{"formula": "Pb6S2SeTe3", "sg": "C2/m", "case": "+1.5% biaxial strain in the (001) plane", "xc": "LAK", "volume per atom [Å^3/atom]": 34}